LDA gives a 2D sheet of WSSe (R3m) (2 layers) (remark: doubtful) an ionisation energy of 5.85 eV.